First-principles data

We ran rev-vdW-DF2 on triclinic Ti5O9 [P-1] (remark: its phonons are doubtful; open d shells are described poorly without a U) and found that its highest phonon frequency, without LO-TO splitting is 621 cm-1, its zero-point energy is 0.065 eV/atom and its vibrational entropy at 298 K per mole of formula units is 251.3 J/(mol K).

When hexagonal titanium monophosphide (TiP) [P63/mmc] is calculated with rev-vdW-DF2, the highest phonon frequency, without LO-TO splitting is 421 cm-1, the zero-point energy is 0.052 eV/atom and the vibrational entropy at 298 K per mole of formula units is 42.4 J/(mol K).

We ran rev-vdW-DF2 on hexagonal Ru2B3 [P63/mmc] and found that its highest phonon frequency, without LO-TO splitting is 742 cm-1, its zero-point energy is 0.083 eV/atom and its vibrational entropy at 298 K per mole of formula units is 68.5 J/(mol K).

When zincblende boron phosphide [F-43m] is calculated with rev-vdW-DF2, the highest phonon frequency, without LO-TO splitting is 801 cm-1, the zero-point energy is 0.100 eV/atom and the vibrational entropy at 298 K per mole of formula units is 20.1 J/(mol K).

We ran rev-vdW-DF2 on hexagonal hafnium trichloride (HfCl3) [P63/mcm] (remark: has imaginary modes; open d shells are described poorly without a U) and found that its highest phonon frequency, without LO-TO splitting is 321 cm-1, its zero-point energy is 0.030 eV/atom and its vibrational entropy at 298 K per mole of formula units is 148.3 J/(mol K).

When monoclinic molybdenum(V) oxybromide (MoOBr3) [P21/c] is calculated with rev-vdW-DF2 (remark: open d shells are described poorly without a U), the highest phonon frequency, without LO-TO splitting is 926 cm-1, the zero-point energy is 0.037 eV/atom and the vibrational entropy at 298 K per mole of formula units is 183.2 J/(mol K).

We ran rev-vdW-DF2 on RuB [P-6m2] and found that its highest phonon frequency, without LO-TO splitting is 700 cm-1, its zero-point energy is 0.072 eV/atom and its vibrational entropy at 298 K per mole of formula units is 32.2 J/(mol K).